{"compound": "MgCdGe₂As₄", "space_group": "I4̄, No. 82", "method": "LDA", "bulk elastic modulus [GPa]": 62}
{"compound": "La₄BiSb", "space_group": "I4mm, No. 107", "method": "PBE", "bulk elastic modulus [GPa]": 49}
{"compound": "In6AlGaTe7S", "space_group": "Cm", "method": "MACE-MPA-0 (machine-learned potential)", "bulk elastic modulus [GPa]": 19}
{"compound": "NiHfO₃", "space_group": "R3̄, No. 148", "method": "CHGNet 0.3.0 (machine-learned potential)", "bulk elastic modulus [GPa]": 136}
{"compound": "TaMo₂", "space_group": "Cmcm, No. 63", "method": "PBEsol", "bulk elastic modulus [GPa]": 260}
{"compound": "Ga₄AlAs₄Sb", "space_group": "Cm, No. 8", "method": "MACE-MPA-0 (machine-learned potential)", "bulk elastic modulus [GPa]": 60}
{"compound": "AgCuAl2", "space_group": "R3m", "method": "MACE-MPA-0 (machine-learned potential)", "bulk elastic modulus [GPa]": 92}
{"compound": "Sr₃Ca₃Au₂ZnHg", "space_group": "Amm2, No. 38", "method": "PET-OMAD-S (machine-learned potential)", "bulk elastic modulus [GPa]": 32}
{"compound": "Au₄Ag", "space_group": "R3̄m, No. 166", "method": "MACE-MPA-0 (machine-learned potential)", "bulk elastic modulus [GPa]": 122}
{"compound": "CdMnSeTe", "space_group": "R3m, No. 160", "method": "PET-OMat-S (machine-learned potential)", "remark": "not the ground state", "bulk elastic modulus [GPa]": 40}
{"compound": "Ni2GeSi", "space_group": "Pmm2", "method": "LDA", "bulk elastic modulus [GPa]": 184}
{"compound": "TaW₆", "space_group": "Fmmm, No. 69", "method": "PBEsol", "bulk elastic modulus [GPa]": 306}
{"compound": "HfZrS₃Se", "space_group": "Cm, No. 8", "method": "PET-OMat-S+D3(BJ) (machine-learned potential)", "bulk elastic modulus [GPa]": 36}
{"compound": "Co₃Pt₂Ni₂", "space_group": "I4/mmm, No. 139", "method": "PET-OMat-S (machine-learned potential)", "bulk elastic modulus [GPa]": 201}
{"compound": "MgZnSi₂O₆", "space_group": "I222, No. 23", "method": "SevenNet-0 (machine-learned potential)", "bulk elastic modulus [GPa]": 117}
{"compound": "zinc blende InSb", "space_group": "F4̄3m, No. 216", "method": "LDA", "bulk elastic modulus [GPa]": 46, "measured": "bulk modulus = 46.7 GPa"}
{"compound": "ScIn₂AlN₄", "space_group": "P2/m, No. 10", "method": "MACE-MPA-0 (machine-learned potential)", "bulk elastic modulus [GPa]": 191}
{"compound": "CoNiGeSi", "space_group": "P2₁, No. 4", "method": "PET-OMat-S (machine-learned potential)", "bulk elastic modulus [GPa]": 173}
{"compound": "SrLa", "space_group": "P6̄m2, No. 187", "method": "PBEsol", "bulk elastic modulus [GPa]": 21}
{"compound": "Zr₅CN₄", "space_group": "I4/mmm, No. 139", "method": "PBE", "bulk elastic modulus [GPa]": 244}
{"compound": "Mg₄SnGeSi₂N₈", "space_group": "P1, No. 1", "method": "MACE-MPA-0 (machine-learned potential)", "bulk elastic modulus [GPa]": 145}
{"compound": "Be3LaYAs4", "space_group": "P-6m2", "method": "MACE-MPA-0 (machine-learned potential)", "bulk elastic modulus [GPa]": 60}
{"compound": "In2Te5", "space_group": "Cmc21", "method": "PET-MAD-S 1.6+D3(BJ) (machine-learned potential)", "bulk elastic modulus [GPa]": 19}
{"compound": "Mg4Zn3O7", "space_group": "C2/m", "method": "MACE-MPA-0 (machine-learned potential)", "bulk elastic modulus [GPa]": 161}